WC run on K9Te3H2F (space group P-3m1), antimony at the tellurium position (Sb_{Te}) (site 2 of 2), 1 of 6 replaced finished: net spin moment of the cell = 1 μB, largest spin moment on one atom = 0.695 μB
DFT-PBEsol run on InPb intermetallic (space group C2/m), (010) face, thickness t = 3.4 Å finished: surface energy = 0.50 J/m2
PET-OMat-S (machine-learned potential) run on RuAg2 intermetallic (space group Fm-3m), (111) face, thickness t = 14.4 Å finished: surface energy = 0.77 J/m2
r2SCAN+rVV10 run on VNi3Te8 (space group C2/m), sheet, 2 layers finished: theoretical band gap = 0.00 eV
DFT (LDA) run on zinc cadmium mercury telluride Zn2CdHg3Te6 (space group Cm), (010) face, thickness t = 13.4 Å finished: surface energy = 0.34 J/m2
DFT-PBEsol run on InGaAl2O6 (space group Cm) finished: elastic Debye temperature = 547.3 K
HSE06@PBE run on InAl2PAs2 (space group I-4m2), (100) face, thickness t = 10.1 Å finished: ionization energy = 5.52 eV
DFT-HSE06 run on indium aluminum antimonide InAl2Sb3 (space group I-4m2), (100) face, thickness t = 8.9 Å finished: ionization energy = 5.15 eV
DFT (LDA) run on Ga2NP (space group P3m1), neutral phosphorus vacancy (V_{P}) (site 1 of 2), calculated in a cell of 32 atoms (remark: doubtful) finished: net spin moment of the cell = 0.000 μB, largest spin moment on one atom = 0.000 μB
DFT-PBE run on ordered PbTe0.5S0.5 (space group R-3m), (11-20) face, thickness t = 6.7 Å finished: work function = 4.41 eV
PET-OMAD-S (machine-learned potential) run on chalcopyrite CuGaSe2, zinc at the gallium position (Zn_{Ga}), 1 of 8 replaced finished: substitution energy = 0.03 eV
DFT-PBE run on ordered GaP0.25As0.75 (space group P3m1), indium at the gallium position (In_{Ga}) (site 3 of 4), 1 of 16 replaced (remark: doubtful) finished: substitution energy = 0.50 eV